anosovite-type Ta₃N₅(001), 15.4 Å thick film | MACE-MPA-0 (machine-learned potential) | surface energy: 1.73 J/m2
O2 V1, thin film exposing the (100) face, approx. thickness 9 Å, Se instead of the outermost O | DFT (PBEsol) | density of states within about 0.2 eV of the Fermi level: 0.468 states/eV per atom | spin polarisation near the Fermi level: 74.52 % | largest spin moment on one atom: 1.047 μB
Ge1 Si1 Sn1(010) (Cm), 4.2 Å layer with hydrogen surface passivation | revPBE+D3(BJ) | ionization energy: 4.98 eV
La1 Pb1 Sn2 (P4/mmm) | rev-vdW-DF2 | longitudinal speed of sound in a polycrystal: 3.111 km/s | transverse speed of sound in a polycrystal: 1.618 km/s | elastic Debye temperature: 173.8 K
O2 Si1(010) (Pna2₁), 10.7 Å thick film | DFT (PBE) | surface energy: 1.89 J/m2; vs experimental value: O2 Si1 (amorphous): mean surface energy = 0.259 J/m² (296 K, heat of solution)
Be2Zn3S4Se (R3m), neutral S vacancy (site 4 of 4), 40-atom cell | HSEsol | theoretical widest gap near the Fermi level: 1.782 eV | theoretical gap between filled and empty levels: 1.782 eV
As1 Ga2 N1(112̄0) (R3m), 7.2 Å thick film | DFT (PBEsol) | surface energy: 0.28 J/m2
ordered Cd₀.₅Zn₀.₅Te (R3m) | MACE-MPA-0 (machine-learned potential) | volume: 33.2 Å³/atom